Simulation summary

DFT-r2SCAN predicts that the (001) surface of MnAu5Cu6 [Immm] (11.8 Å film) has a vacuum work function of 4.7 eV. DFT-PBEsol predicts that a (100)-oriented intermetallic Mg2Ir2Al surface [Immm] (5.8 Å film) has a vacuum work function of 4.6 eV. DFT-PBEsol predicts that a (001)-oriented MnSbSe2Br surface [Pnma] (12.7 Å film) (remark: not the ground state) has an electron affinity (EA) of 4.3 eV. r2SCAN+rVV10 predicts that the ruthenium nickel silicide RuNiSi [P3m1] has an average DOS within approximately ±0.4 eV of the Fermi level of 0.562 states/eV per atom.